DFT results

Formula & Space group & Case & Method & Remark & Surface energy [J/m²] \\
\hline
rutile IrO2 & - & (110) slab, film 9.6 angstroms in thickness & SevenNet-0 (machine-learned potential) & - & 0.95 \\
monoclinic ordered PbS0.4Se0.6 & C2/m, #12 & (110) slab, film 4.1 angstroms in thickness & DFT (LDA) & doubtful: it includes the strain energy of another functional's geometry & 0.61 \\